{"formula": "Ga3BP4", "sg": "P-4m2", "case": "P-4m2 order", "xc": "r2SCAN", "atomic volume [A^3/atom]": 17.9}